When substitutional S ($\mathrm{S_{Si}}$) in Si-I (charge +1, spin 1/2, about C3v symmetry, nucleus: Si with 4 Si at 2.35 to 2.37 Å, 3.76 Å from the atom with the most spin, mean of 6 alike) is calculated with r2SCAN on HSE06 geometries, the atomic spin population (Voronoi partitioning) is 0.009 electrons.